{"compound": "the gas-phase dissociative ionization e⁻ + NbCl4(NEtMe) → NbCl3(NEtMe) + Cl⁺ + 2 e⁻", "method": "B2GP-PLYP-D3(BJ)//ωB97X-D3(BJ)", "remark": "not checked against measurements", "thermochemical onset at 0 K [eV]": 16.07}
{"compound": "gas-phase dissociative electron attachment e⁻ + MgCl(NEtMe) → MgCl + NEtMe⁻", "method": "PBE0-D3(BJ)//ωB97X-D3(BJ)", "remark": "not checked against measurements", "thermochemical onset at 0 K [eV]": 2.23}
{"compound": "NiPr2⁻ formation from MgH(NiPr2) by gas-phase DEA with loss of neutral MgH", "method": "PBE0-D3(BJ)//ωB97X-D3(BJ)", "remark": "not checked against measurements", "thermochemical onset at 0 K [eV]": 2.27}
{"compound": "the gas-phase dissociative ionization e⁻ + MnCp(OH) → Mn(OH) + Cp⁺ + 2 e⁻", "method": "CCSD(T)//ωB97X-D3(BJ)", "remark": "not checked against measurements", "thermochemical onset at 0 K [eV]": 11.78}
{"compound": "gas-phase dissociative ionization e⁻ + InCl2(NMe2) → InCl2 + NMe2⁺ (rearranged) + 2 e⁻", "method": "B2GP-PLYP-D3(BJ)//ωB97X-D3(BJ)", "remark": "not checked against measurements", "thermochemical onset at 0 K [eV]": 8.14}
{"compound": "the gas-phase dissociative electron attachment e⁻ + SbCl2(OiPr) → SbCl(OiPr) + Cl⁻", "method": "CCSD(T)//ωB97X-D3(BJ)", "remark": "not checked against measurements", "thermochemical onset at 0 K [eV]": 0.05}
{"compound": "gas-phase ion-pair formation e⁻ + HfCp(OH)2 → Hf(OH)2⁺ + Cp⁻ + e⁻", "method": "CCSD(T)//ωB97X-D3(BJ)", "remark": "not checked against measurements", "thermochemical onset at 0 K [eV]": 9.04}
{"compound": "gas-phase dissociative ionization e⁻ + Ti(SiMe3)(OMe)3 → Ti(SiMe3)(OMe)2⁺ (rearranged) + OCH3 + 2 e⁻", "method": "ωB97M-V//ωB97X-D3(BJ)", "remark": "not checked against measurements", "thermochemical onset at 0 K [eV]": 10.30}
{"compound": "gas-phase dissociative ionization e⁻ + Co(CO)2(NO)(thf) → Co(CO)(NO)(thf) + CO⁺ + 2 e⁻", "system": "thf: tetrahydrofuran", "method": "ωB97M-V//ωB97X-D3(BJ)", "remark": "not checked against measurements; spin-contaminated", "thermochemical onset at 0 K [eV]": 15.16}
{"compound": "gas-phase dissociative ionization e⁻ + InMe(OtBu) → InMe⁺ + OtBu + 2 e⁻", "method": "CCSD(T)//ωB97X-D3(BJ)", "remark": "not checked against measurements", "thermochemical onset at 0 K [eV]": 9.43}
{"compound": "gas-phase dissociative ionization e⁻ + MoO2(OiPr) → MoO(OiPr) + O⁺ + 2 e⁻", "method": "CCSD(T)//ωB97X-D3(BJ)", "remark": "not checked against measurements; a large triples correction", "thermochemical onset at 0 K [eV]": 19.95}
{"compound": "gas-phase dissociative ionization e⁻ + ScCp2H → ScCpH⁺ + Cp + 2 e⁻", "method": "PBE0-D3(BJ)//ωB97X-D3(BJ)", "remark": "not checked against measurements", "thermochemical onset at 0 K [eV]": 10.18}
{"compound": "gas-phase dissociative ionization MoCl5(thf) + e⁻ → MoCl4(thf) + Cl⁺ + 2 e⁻", "system": "thf: tetrahydrofuran", "method": "PBE0-D3(BJ)//ωB97X-D3(BJ)", "remark": "not checked against measurements", "thermochemical onset at 0 K [eV]": 14.80}
{"compound": "gas-phase dissociative ionization e⁻ + SnH3(NMe2) → SnH3 + NMe2⁺ (rearranged) + 2 e⁻", "method": "B2GP-PLYP-D3(BJ)//ωB97X-D3(BJ)", "remark": "not checked against measurements", "thermochemical onset at 0 K [eV]": 8.32}
{"compound": "the gas-phase dissociative ionization e⁻ + ScCp2(SiH3) → ScCp2⁺ + SiH3 + 2 e⁻", "method": "B2GP-PLYP-D3(BJ)//ωB97X-D3(BJ)", "remark": "not checked against measurements", "thermochemical onset at 0 K [eV]": 7.65}
{"compound": "gas-phase dissociative ionization e⁻ + MnCp(CO)2(NH3) → MnCp(CO)(NH3)⁺ + CO + 2 e⁻", "method": "ωB97M-V//ωB97X-D3(BJ)", "remark": "not checked against measurements; a ground state's spin is unsure", "thermochemical onset at 0 K [eV]": 6.65}
{"compound": "gas-phase ion-pair formation e⁻ + GeMe2(OMe)2 → GeMe(OMe)2⁺ + CH3⁻ + e⁻", "method": "CCSD(T)//ωB97X-D3(BJ)", "remark": "not checked against measurements", "thermochemical onset at 0 K [eV]": 10.00}
{"compound": "gas-phase dissociative electron attachment e⁻ + CoCp(C2Me2)(CO) → CoCp(C2Me2)⁻ + CO", "system": "C2Me2: 2-butyne", "method": "B2GP-PLYP-D3(BJ)//ωB97X-D3(BJ)", "remark": "not checked against measurements; spin-contaminated", "thermochemical onset at 0 K [eV]": 1.05}
{"compound": "the gas-phase dissociative ionization e⁻ + Fe(C6H6)(C4H6) → Fe(C6H6)⁺ + 1,3-C4H6 + 2 e⁻", "system": "ligand: butadiene", "method": "r²SCAN-D4//ωB97X-D3(BJ)", "remark": "not checked against measurements; a structure keeps a stray imaginary mode", "thermochemical onset at 0 K [eV]": 8.77}
{"compound": "gas-phase dissociative ionization e⁻ + MoO2(NH2)(iPr-amd) → MoO2(iPr-amd)⁺ + NH2 + 2 e⁻", "system": "iPr-amd: N,N'-diisopropylacetamidinato", "method": "PBE0-D3(BJ)//ωB97X-D3(BJ)", "remark": "not checked against measurements", "thermochemical onset at 0 K [eV]": 9.74}
{"compound": "the gas-phase ion-pair formation e⁻ + Rh(iPr-amd)(C2H4) → Rh(C2H4)⁺ + iPr-amd⁻ + e⁻", "system": "iPr-amd: N,N'-diisopropylacetamidinato", "method": "r²SCAN-D4//ωB97X-D3(BJ)", "remark": "not checked against measurements", "thermochemical onset at 0 K [eV]": 8.62}
{"compound": "gas-phase dissociative electron attachment e⁻ + TiCl3(Me-amd) → TiCl2(Me-amd)⁻ + Cl", "system": "Me-amd: N,N'-dimethylacetamidinato", "method": "B2GP-PLYP-D3(BJ)//ωB97X-D3(BJ)", "remark": "not checked against measurements", "thermochemical onset at 0 K [eV]": 2.90}
{"compound": "LaCl2(CO)⁻ + Cl dissociation channel of electron attachment to an isolated LaCl3(CO) molecule", "method": "CCSD(T)//ωB97X-D3(BJ)", "remark": "not checked against measurements", "thermochemical onset at 0 K [eV]": 3.73}
{"compound": "gas-phase dissociative electron attachment e⁻ + WCl4(OiPr)2 → WCl3(OiPr)2 + Cl⁻", "method": "ωB97M-V//ωB97X-D3(BJ)", "remark": "not checked against measurements; far from the other functionals", "thermochemical onset at 0 K [eV]": -1.20}